K2ZnCr4O14·2H2O (P-1) was studied in r2SCAN meta-GGA, where its ε_s equals 6.5. TlP5 (Pmc21) (for T = 300 K) was studied in r2SCAN meta-GGA, where its median free path ℓ of the phonons that carry heat equals 4.1 nm, its v_median of heat-carrying phonons equals 1.8 km s⁻¹ and its median τ of heat-carrying phonons equals 2.2 ps.